Formula & Symmetry & Theory & Result \\
\hline
Hf$_3$Nb$_2$Ge$_3$ & P6$_3$/mcm, #193 & DFT (r2SCAN) & imaginary dielectric function ε$_2$ (interband only) at 3 eV 15; imaginary dielectric function ε$_2$ (interband only) at 5 eV 11 \\
Sr$_2$GaSn$_3$ & Cm, #8 & DFT (r2SCAN) & imaginary dielectric function ε$_2$ (interband only) at 3 eV 16; imaginary dielectric function ε$_2$ (interband only) at 5 eV 5.6 \\
Rh$_5$SnGe & P4/mmm, #123 & DFT (r2SCAN) & imaginary dielectric function ε$_2$ (interband only) at 3 eV 14; imaginary dielectric function ε$_2$ (interband only) at 5 eV 6.6 \\
La2Pd6Sb & C2/m & DFT (r2SCAN) & imaginary dielectric function ε$_2$ (interband only) at 0.5 eV 57; imaginary dielectric function ε$_2$ (interband only) at 0.75 eV 37; imaginary dielectric function ε$_2$ (interband only) at 1 eV 27; imaginary dielectric function ε$_2$ (interband only) at 1.25 eV 23; imaginary dielectric function ε$_2$ (interband only) at 1.5 eV 21; imaginary dielectric function ε$_2$ (interband only) at 2 eV 16 \\
Li$_6$AuSn & R-3m, #166 & DFT (r2SCAN) & imaginary dielectric function ε$_2$ (interband only) at 3 eV 4.2; imaginary dielectric function ε$_2$ (interband only) at 5 eV 4.3 \\
Sc$_4$NbRu$_5$ & P4/mmm, #123 & DFT (r2SCAN) & imaginary dielectric function ε$_2$ (interband only) at 3 eV 18; imaginary dielectric function ε$_2$ (interband only) at 5 eV 14 \\
BaAg$_{10}$Zn$_2$ & Fmmm, #69 & DFT (r2SCAN) & imaginary dielectric function ε$_2$ (interband only) at 3 eV 3.2; imaginary dielectric function ε$_2$ (interband only) at 5 eV 4.9 \\
NiPtZnIn & F-43m, #216 & DFT (r2SCAN) & imaginary dielectric function ε$_2$ (interband only) at 0.5 eV 12; imaginary dielectric function ε$_2$ (interband only) at 0.75 eV 5.2; imaginary dielectric function ε$_2$ (interband only) at 1 eV 6.8; imaginary dielectric function ε$_2$ (interband only) at 1.25 eV 8.9; imaginary dielectric function ε$_2$ (interband only) at 1.5 eV 10; imaginary dielectric function ε$_2$ (interband only) at 2 eV 11 \\